First-principles data

[PW6B95-D3(BJ)//ωB97X-D3(BJ)] reactant complex of the gas-phase silylation Cu(acac)2 + SiH2Cl2 → Cu(SiHCl2)(acac) + Hacac, doublet; Hacac: acetylacetone (enol), acac: acetylacetonate (remark: not checked against measurements): relative enthalpy ΔH at 298 K (isolated reactants taken as zero) = -25.4 kJ/mol
[PW6B95-D3(BJ)//ωB97X-D3(BJ)] product complex of the gas-phase protolysis Ru(Me-amd)2(CO)2 + CH3CH(CH3)OH → Ru(CH3CH(CH3)O)(Me-amd)(CO)2 + HMe-amd, singlet; HMe-amd: N,N'-dimethylacetamidine, Me-amd: N,N'-dimethylacetamidinate (remark: not checked against measurements): relative enthalpy ΔH at 298 K (isolated reactants taken as zero) = -47.2 kJ/mol